Calculated properties

crystal  system  theory  remark  result
metathesis reaction CuI + BH<sub>3</sub> → CuH + BH<sub>2</sub>I in the gas phase  -  collision-limit rate theory on CCSD(T)//ωB97X-D3(BJ)  not checked against measurements; no saddle was found, and the real rate may be far lower; one step's saddle wasn't found in DFT  log10 of an upper bound on the rate constant in cm³ molecule⁻¹ s⁻¹ (100 °C, high-pressure limit) -21.2; log10 of an upper bound on the rate constant in cm³ molecule⁻¹ s⁻¹ (200 °C, high-pressure limit) -18.6; log10 of an upper bound on the rate constant in cm³ molecule⁻¹ s⁻¹ (300 °C, high-pressure limit) -16.9; log10 of an upper bound on the rate constant in cm³ molecule⁻¹ s⁻¹ (400 °C, high-pressure limit) -15.7
metathesis reaction TaF<sub>5</sub> + Al(C<sub>2</sub>H<sub>5</sub>)<sub>3</sub> → Ta(C<sub>2</sub>H<sub>5</sub>)F<sub>4</sub> + Al(C<sub>2</sub>H<sub>5</sub>)<sub>2</sub>F in the gas phase  -  collision theory for hard spheres 5 Å across  not checked against measurements; no saddle was found, and the real rate may be far lower  log10 of an upper bound on the rate constant in cm³ molecule⁻¹ s⁻¹ (100 °C, high-pressure limit) -9.6; log10 of an upper bound on the rate constant in cm³ molecule⁻¹ s⁻¹ (200 °C, high-pressure limit) -9.6; log10 of an upper bound on the rate constant in cm³ molecule⁻¹ s⁻¹ (300 °C, high-pressure limit) -9.5; log10 of an upper bound on the rate constant in cm³ molecule⁻¹ s⁻¹ (400 °C, high-pressure limit) -9.5
the gas-phase ligand exchange TiBr4 + AlH(CH3)2 → TiHBr3 + Al(CH3)2Br  -  collision-limit rate theory on ωB97M-V//ωB97X-D3(BJ)  not checked against measurements; no saddle was found, and the real rate may be far lower  log10 of an upper bound on the rate constant in cm³ molecule⁻¹ s⁻¹ (100 °C, high-pressure limit) -9.5; log10 of an upper bound on the rate constant in cm³ molecule⁻¹ s⁻¹ (200 °C, high-pressure limit) -9.5; log10 of an upper bound on the rate constant in cm³ molecule⁻¹ s⁻¹ (300 °C, high-pressure limit) -9.4; log10 of an upper bound on the rate constant in cm³ molecule⁻¹ s⁻¹ (400 °C, high-pressure limit) -9.4
the gas-phase ligand exchange HfI4 + Al(CH3)2Cl → HfClI3 + Al(CH3)2I  -  collision-limit rate theory on r²SCAN-D4//ωB97X-D3(BJ)  not checked against measurements; no saddle was found, and the real rate may be far lower  log10 of an upper bound on the rate constant in cm³ molecule⁻¹ s⁻¹ (100 °C, high-pressure limit) -9.6; log10 of an upper bound on the rate constant in cm³ molecule⁻¹ s⁻¹ (200 °C, high-pressure limit) -9.6; log10 of an upper bound on the rate constant in cm³ molecule⁻¹ s⁻¹ (300 °C, high-pressure limit) -9.5; log10 of an upper bound on the rate constant in cm³ molecule⁻¹ s⁻¹ (400 °C, high-pressure limit) -9.5
the gas-phase ligand exchange HfCl4 + AlI3 → HfCl3I + AlClI2  -  collision-limit rate theory on CCSD(T)//ωB97X-D3(BJ)  not checked against measurements; no saddle was found, and the real rate may be far lower  log10 of an upper bound on the rate constant in cm³ molecule⁻¹ s⁻¹ (100 °C, high-pressure limit) -9.9; log10 of an upper bound on the rate constant in cm³ molecule⁻¹ s⁻¹ (200 °C, high-pressure limit) -9.8; log10 of an upper bound on the rate constant in cm³ molecule⁻¹ s⁻¹ (300 °C, high-pressure limit) -9.8; log10 of an upper bound on the rate constant in cm³ molecule⁻¹ s⁻¹ (400 °C, high-pressure limit) -9.7
gas-phase oxidative addition CoCp(CO) + HI → CoHCpI(CO)  -  collision-limit rate theory on ωB97M-V//ωB97X-D3(BJ)  this method missed its lab check on rates; no saddle was found, and the real rate may be far lower; needs a change of spin, so may be far slower; may be far slower at low pressure  log10 of an upper bound on the rate constant in cm³ molecule⁻¹ s⁻¹ (100 °C, singlet path, high-pressure limit) -9.6; log10 of an upper bound on the rate constant in cm³ molecule⁻¹ s⁻¹ (200 °C, singlet path, high-pressure limit) -9.5; log10 of an upper bound on the rate constant in cm³ molecule⁻¹ s⁻¹ (300 °C, singlet path, high-pressure limit) -9.5; log10 of an upper bound on the rate constant in cm³ molecule⁻¹ s⁻¹ (400 °C, singlet path, high-pressure limit) -9.5
gas-phase proton-transfer reaction NiCl<sub>2</sub> + CH<sub>3</sub>OH → Ni(CH<sub>3</sub>O)Cl + HCl  -  collision-limit rate theory on PW6B95-D3(BJ)//ωB97X-D3(BJ)  the same calculation in ωB97M-V missed its lab check on rates; no saddle was found, and the real rate may be far lower  log10 of an upper bound on the rate constant in cm³ molecule⁻¹ s⁻¹ (100 °C, high-pressure limit) -16.1; log10 of an upper bound on the rate constant in cm³ molecule⁻¹ s⁻¹ (200 °C, high-pressure limit) -14.6; log10 of an upper bound on the rate constant in cm³ molecule⁻¹ s⁻¹ (300 °C, high-pressure limit) -13.5; log10 of an upper bound on the rate constant in cm³ molecule⁻¹ s⁻¹ (400 °C, high-pressure limit) -12.8
metathesis reaction Ti(CH<sub>3</sub>)Cl<sub>3</sub> + AlH<sub>3</sub> → TiH(CH<sub>3</sub>)Cl<sub>2</sub> + AlH<sub>2</sub>Cl in the gas phase  -  collision-limit rate theory on CCSD(T)//ωB97X-D3(BJ)  not checked against measurements; no saddle was found, and the real rate may be far lower  log10 of an upper bound on the rate constant in cm³ molecule⁻¹ s⁻¹ (100 °C, high-pressure limit) -12.3; log10 of an upper bound on the rate constant in cm³ molecule⁻¹ s⁻¹ (200 °C, high-pressure limit) -11.3; log10 of an upper bound on the rate constant in cm³ molecule⁻¹ s⁻¹ (300 °C, high-pressure limit) -10.6; log10 of an upper bound on the rate constant in cm³ molecule⁻¹ s⁻¹ (400 °C, high-pressure limit) -10.2
the gas-phase reaction HfCl4 + Si(NH2)(OSiH3)3 → Hf(NHSi(OSiH3)3)Cl3 + HCl  second reactant: a molecular model of an amino group on oxide; surface modeled: silicon oxynitride  collision-limit rate theory on r²SCAN-D4//ωB97X-D3(BJ)  not checked against measurements; no saddle was found, and the real rate may be far lower; the pair has a much lower bound form, so the molecule may stay on the site instead; the new group bends back onto the metal, which a surface may not allow; a second search found a slower path, over a saddle  log10 of an upper bound on the rate constant in cm³ molecule⁻¹ s⁻¹ (100 °C, high-pressure limit) -17.2; log10 of an upper bound on the rate constant in cm³ molecule⁻¹ s⁻¹ (200 °C, high-pressure limit) -16.1; log10 of an upper bound on the rate constant in cm³ molecule⁻¹ s⁻¹ (300 °C, high-pressure limit) -15.4; log10 of an upper bound on the rate constant in cm³ molecule⁻¹ s⁻¹ (400 °C, high-pressure limit) -14.9
the gas-phase protolysis Al(CH3)2Cl + HCOOH → Al(HCOO)(CH3)Cl + CH4  -  collision theory for hard spheres 5 Å across  not checked against measurements; no saddle was found, and the real rate may be far lower  log10 of an upper bound on the rate constant in cm³ molecule⁻¹ s⁻¹ (100 °C, high-pressure limit) -9.4; log10 of an upper bound on the rate constant in cm³ molecule⁻¹ s⁻¹ (200 °C, high-pressure limit) -9.3; log10 of an upper bound on the rate constant in cm³ molecule⁻¹ s⁻¹ (300 °C, high-pressure limit) -9.3; log10 of an upper bound on the rate constant in cm³ molecule⁻¹ s⁻¹ (400 °C, high-pressure limit) -9.3
gas-phase ligand exchange CoCp2 + AlH3 → CoHCp + AlH2Cp  -  collision-limit rate theory on ωB97M-V//ωB97X-D3(BJ)  not checked against measurements; no saddle was found, and the real rate may be far lower; needs a change of spin, so may be far slower  log10 of an upper bound on the rate constant in cm³ molecule⁻¹ s⁻¹ (100 °C, quartet path, high-pressure limit) -16.3; log10 of an upper bound on the rate constant in cm³ molecule⁻¹ s⁻¹ (200 °C, quartet path, high-pressure limit) -14.1; log10 of an upper bound on the rate constant in cm³ molecule⁻¹ s⁻¹ (300 °C, quartet path, high-pressure limit) -12.6; log10 of an upper bound on the rate constant in cm³ molecule⁻¹ s⁻¹ (400 °C, quartet path, high-pressure limit) -11.6
gas-phase ligand exchange RuCp2 + Al(CH3)3 → Ru(CH3)Cp + Al(CH3)2Cp  -  collision-limit rate theory on ωB97M-V//ωB97X-D3(BJ)  not checked against measurements; no saddle was found, and the real rate may be far lower; one step's saddle wasn't found in DFT  log10 of an upper bound on the rate constant in cm³ molecule⁻¹ s⁻¹ (100 °C, high-pressure limit) -48.7; log10 of an upper bound on the rate constant in cm³ molecule⁻¹ s⁻¹ (200 °C, high-pressure limit) -39.8; log10 of an upper bound on the rate constant in cm³ molecule⁻¹ s⁻¹ (300 °C, high-pressure limit) -34.0; log10 of an upper bound on the rate constant in cm³ molecule⁻¹ s⁻¹ (400 °C, high-pressure limit) -29.9